the Cu$_2$Al(10$\bar{1}$0) surface (space group P$\bar{3}$m1, trigonal) (d$_{slab}$ = 14.2 Å) was studied in HISS (remark: doubtful: the cells may differ in a second way, such as a distortion that only some of them made, so their differences needn't come from the stated change), where its average DOS within approximately ±0.2 eV of the Fermi level equals 0.229 states/eV per atom. the NbVO$_5$(010) surface (space group P2$_1$/m, monoclinic) (d$_{slab}$ = 9.2 Å) was studied in PBEsol, where its surface energy equals 0.71 J m-2. Within HSE12s, the (010) surface of Sr2Zn3O5 (space group Immm) (8.4 Å film) is found to have an electron affinity of 2.28 eV. S substituting for N in delta′-Ti2N (space group I41/amd) (1 in 10) was studied in r2SCAN, where its lattice parameter a equals 4.185 angstrom, its unit-cell edge length c equals 8.913 angstrom, its average distance from the dopant site to its 6 nearest neighbors equals 2.248 angstrom and its volume change per atom equals 3.462 %.